Formula; System; Method; Remark; Minimum principal static relative permittivity; Intermediate principal static dielectric constant; Maximum principal static relative permittivity
superlattice of alternating (001) layers of perovskite SrTiO3 and SrZrO3; (1,3) stacking, σ = 0, Pc, pseudocubic setting, a ≤ b, single domain, 0 K, clamped (fixed-strain) response; r2SCAN+rVV10 with PBEsol's Born charges and ε∞; "not checked against measurements; the cell is polar, so this may be a frozen ferroelectric's response; omits the quantum motion that keeps real SrTiO3 non-polar"; 33.0; 33.2; 45.4
perovskite BaTiO3 supercell of 8 formula units with 1 Ti replaced by In and another 1 by Nb; clamped single-domain crystal at 0 K, lowest-energy atomic arrangement found, optimized at zero stress, space group Cm, referred to pseudocubic axes a ≤ b ≤ c; r2SCAN+rVV10 with PBEsol's Born charges and ε∞; "this method missed its lab check; the cell is polar, so this may be a frozen ferroelectric's response"; 25.6; 56.6; 71.9
rutile TiO2 with 1 C for Ti in 16 formula units; stress-free, space group Cm, the ideal rutile cell's axes a ≤ b, single domain at 0 K and fixed strain; LDA; "the same calculation in r2SCAN+rVV10 missed its lab check; functionals disagree over twofold along one direction; the cell is polar, so this may be a frozen ferroelectric's response; undoped rutile TiO2 comes out much too soft"; 96.7; 106; 161
Zn-alloyed rock-salt MgO containing 8 Zn in place of Mg per 16 formula units; monodomain at 0 K and constant strain, one unstressed quasi-random configuration, SG P1, pseudocubic lattice parameters a ≤ b ≤ c; r2SCAN+rVV10 with PBEsol's Born charges and ε∞; "this method missed its lab check; r2SCAN+rVV10 misses the rise in permittivity seen in real (Be,Mg)O films"; 14.4; 14.8; 16.0
anatase polymorph of TiO2 with 1 Y and 1 Sb incorporated substitutionally at Ti sites for every 16 formula units; lowest-energy configuration found, relaxed to zero stress, space group C2, parent anatase axes with a ≤ b, single domain at 0 K and constant strain; r2SCAN+rVV10 with PBEsol's Born charges and ε∞; "this method missed its lab check; the cell is polar, so this may be a frozen ferroelectric's response"; 24.0; 53.6; 56.2
Y-substituted anatase TiO2 with 2 Y on the Ti sublattice and 1 vacancy on the O sublattice per 24 f.u.; most stable ordering found, relaxed to zero stress, space group Pm, a ≤ b in the parent anatase cell, single domain at 0 K, clamped lattice; PBEsol; "the same calculation in r2SCAN+rVV10 missed its lab check; functionals disagree over twofold along one direction; the cell is polar, so this may be a frozen ferroelectric's response"; 26.2; 58.7; 59.7
BaTiO3 (perovskite, 8 f.u. cell, 1 Sr in place of Ba, 1 Zr in place of Ti); 1 SQS cell, unstressed, sp. gr. R3m, a_pc ≤ b_pc ≤ c_pc, monodomain, 0 K, const. strain; r2SCAN+rVV10 with PBEsol's Born charges and ε∞; "this method missed its lab check; the cell is polar, so this may be a frozen ferroelectric's response"; 31.2; 49.5; 49.5
perovskite BaTiO3 supercell of 8 formula units with 1 Ti replaced by Zn and another 2 by Ta; clamped single-domain crystal at 0 K, lowest-energy atomic arrangement found, optimized at zero stress, space group Cm, referred to pseudocubic axes a ≤ b ≤ c; PBEsol; "the same calculation in r2SCAN+rVV10 missed its lab check; the cell is polar, so this may be a frozen ferroelectric's response"; 54.0; 74.3; 77.6